First-principles data

InGaZnO4 (space group P2/m), hafnium-vacancy pair (Hf(In)–Vac(In)), Ga and Zn ordered in rows, charge -1, spin 1/2, on the In site with 6 O at a mean 2.19 Å and the In site with 6 O at a mean 2.19 Å, about C1 symmetry, nucleus: Ga with 5 O at 1.87 to 2.17 Å, 4.8 Å from the atom with the most spin | PBEsol on HSE06 geometries | C_Q(⁶⁹Ga) 7.28 MHz | integrated spin magnetization in the atom's Voronoi volume 0.000 electrons
β-Ga2O3, substitutional phosphorus on the oxygen site, charge +2, spin 1/2, on the O site with 3 Ga at a mean 1.91 Å, about C1 symmetry, nucleus: Ga with 5 O at 1.92 to 2.09 Å and 1 P at 2.38 Å, 2.38 Å from the atom with the most spin | PBEsol on HSE06 geometries (remark: this charge is never the stable one) | C_Q(⁶⁹Ga) -15.6 MHz | integrated spin magnetization in the atom's Voronoi volume 0.041 electrons
wurtzite GaN (space group P63mc), Ge on N's site, charge +2, spin 3/2, about C3v symmetry, nucleus: Ga with 4 N at 1.92 to 1.96 Å, 5.0 Å from the atom with the most spin, mean of 6 alike | DD-PBE0 on HSE06 geometries (remark: the sign means little, as η is near 1) | C_Q(⁶⁹Ga) -11.3 MHz